First-principles data

crystal; system; theory; remark; reaction energy (each species adsorbed separately) [eV]
reaction Ni(tmeda)Cl2* + Si* → Ni(tmeda)Cl* + SiCl* on Si-terminated NiSi2(111); tmeda: tetramethylethylenediamine; r2SCAN+rVV10//rev-vdW-DF2; this method puts whole depositions too far uphill; -1.00